Simulation summary

formula	space group	case	theory	result
BAs	No. 194	+3% biaxial strain in the (0001) plane	r²SCAN+rVV10	lowest optical-branch frequency at the BZ center (negative for an imaginary mode) 27.08 cm⁻¹
pyrite-type CdS2	Pa-3	-	optB88-vdW	calculated Eg^dir 1.331 eV